Q: What does CCSD(T)//ωB97X-D3(BJ) give for the gas-phase dissociative electron attachment e⁻ + GeH3(iBu) → GeH2(iBu)⁻ + H (remark: not checked against measurements)?
A: The 0 K thermochemical limit for the reaction is 2.08 eV.

Q: What does ωB97M-V//ωB97X-D3(BJ) give for the gas-phase dissociative electron attachment e⁻ + GeBrI3 → GeI3⁻ + Br (remark: not checked against measurements)?
A: The 0 K thermochemical limit for the reaction is -0.96 eV.

Q: What does rev-vdW-DF2//r2SCAN+rVV10 give for dimethylbis(methylcyclopentadienyl)hafnium adsorbed on a full inhibitor layer of butanethiol (bound by BuSH + OH* → C4H9S* + H2O; 3.3 per nm²) on amorphous HfO2 with 6.7×10¹⁴ OH/cm² (A = 1.19 nm² per cell) (remark: not checked against measurements; one patch of a glass that a learned potential made)?
A: The adsorption energy for molecular (undissociated) adsorption, negative if favorable is -0.73 eV.

Q: What does transition-state theory on optB88-vdW//r2SCAN+rVV10 give for the reaction C4H10N* → C4H9* + HN* at a full inhibitor layer of butylamine (bound by BuNH2 → C4H10N* + ½ H2; 6.1 per nm²) on bare Cu(111) (1.48 nm² cell) (remark: r2SCAN+rVV10 missed its lab check on layers' densities and losses; the product can fall back, so it assumes a further step that takes 1 s; the products may lie far above their lowest places; with estimated vibrations)?
A: The lg(r_net / s⁻¹) per site, competing pathways excluded, T = 150 °C is -18.0, the lg(r_net / s⁻¹) per site, competing pathways excluded, T = 250 °C is -14.6, the lg(r_net / s⁻¹) per site, competing pathways excluded, T = 350 °C is -12.3 and the lg(r_net / s⁻¹) per site, competing pathways excluded, T = 450 °C is -10.6.

Q: What does transition-state theory on HSE06-D3(BJ)//r2SCAN+rVV10 give for the reaction O-H* + Mo(PhEt)2 → O-Mo(PhEt)(PhEt·H)* (Mo(PhEt)2 = bis(ethylbenzene)molybdenum) at a full inhibitor layer of bis(dimethylamino)dimethylsilane (bound by SiMe2(NMe2)2 + H* → SiC4H12N* + C2H7N; 2.1 per nm²), less one molecule per cell, on amorphous SiO2 with 4.1×10¹⁴ OH/cm² (A = 1.45 nm², P = 10 Pa) (remark: not checked against measurements; a lower path may exist; a spectator ligand has slipped on or left its metal; an unconfirmed saddle; one patch of a glass that a learned potential made; the reference layer relaxed to a lower form; the slab has a lower form; with estimated vibrations)?
A: The Arrhenius activation energy for reaction from the adsorbed state (250 °C) is 2.78 eV, the base-10 logarithm of the unimolecular rate constant from the adsorbed state in s⁻¹ at 250 °C is -14.0, the log10 of the reverse rate constant in s⁻¹ at 250 °C is -3.1 and the base-10 logarithm of the reactive sticking coefficient, 250 °C is -23.6.

Task: estimate the HSE06 result for a v_As center in gallium arsenide (charge +2, spin 1/2, about C3v symmetry, nucleus: Ga with 4 As at 2.45 to 2.48 Å, 3.82 Å from the atom with the most spin, mean of 3 alike) (remark: this charge is never the stable one; the isotropic part lacks core polarization).
Answer: A_iso(⁶⁹Ga) 18.8 MHz and anisotropic part (A∥ − a_iso)/2 of the ⁶⁹Ga hyperfine interaction 1.64 MHz

Task: estimate the HSE06 result for a C dangling bond (backed by three Si, a C adatom over a second-layer C) near the interface of SiO2 on the polar faces of 4H-SiC (0.4 Å into the amorphous SiO2 from interface 1, the Si face (0001) of 4H-SiC against SiO2) (remark: one site in one model; this method missed its lab check).
Answer: effective U for charge state 0 0.78 eV

Q: What does harmonic transition-state theory on rev-vdW-DF2 give for the reaction Rh(acac)(CO)2* → Rh(CO)2* + acac* on Al/Rh-terminated RhAl(110) (acac: acetylacetonate) (remark: this method missed its lab check on barriers; the barrier may be too low, as DFT didn't follow the whole path)?
A: The 200 °C forward rate constant, log10(k/s⁻¹) is 9.5, the 300 °C forward rate constant, log10(k/s⁻¹) is 10.4, the 400 °C forward rate constant, log10(k/s⁻¹) is 11.0, the lg(k_rev/s⁻¹) at 300 °C, site-normalised, unit coverages is 3.4 and the log10 of the probability of reaction per surface impingement from the gas at 300 °C is 0.0.

Q: What does ωB97X-D3(BJ) give for the gas-phase protolysis WH2Cp2 + HCl → WHCp2Cl + H2?
A: The distance between the W and H atoms of the reacting bond in the first reactant is 1.70 Å, the Mayer bond index for the W-H bond that reacts in the first reactant is 0.90, the Hirshfeld partial charge on the W atom of the first reactant is 0.17 e, the second reactant's reacting H–Cl bond length is 1.28 Å and the Mayer's bond order for the reacting hydrogen-chlorine bond in the second-listed reactant is 0.99.

Task: estimate the r2SCAN-D4//PBE0-D3(BJ) result for the gas-phase reaction IrCl(CO)2 + H2 → IrH(CO)2 + HCl (remark: not checked against measurements).
Answer: ΔH(298 K) of reaction 114.4 kJ/mol

Task: estimate the r2SCAN result for oxygen vacancy (V_O) close to the interface between amorphous ZrO2 and amorphous Al2O3 (0.6 Å from interface 2 in a-ZrO2, coordinated by 1 Al and 3 Zr) (remark: one site in one model; a metastable level in HSE06; the same calculation in HSE06 missed its lab check).
Answer: defect level (+1/0) above EV of a-ZrO2 2.82 eV

Q: What does harmonic transition-state theory on optB88-vdW//rev-vdW-DF2 give for *RuCl2 + *H → *RuCl + *HCl on Ru(0001) (remark: the same calculation in rev-vdW-DF2 missed its lab check on barriers; only an estimate, as no saddle converged)?
A: The log10 of the forward rate constant in s⁻¹ at 200 °C, per site at unit coverages is -3.5, the log10 of the forward rate constant in s⁻¹ at 300 °C, per site at unit coverages is -0.2, the log10 of the forward rate constant in s⁻¹ at 400 °C, per site at unit coverages is 2.1 and the lg(k_rev/s⁻¹) at 300 °C, site-normalised, unit coverages is 12.2.